compound & space group & case & functional & calculated bandgap [eV] \\
\hline
TiPt3Li2 & #65 & with the lattice vectors of TiPt3Au2 & GGA-PBEsol & 0.00 \\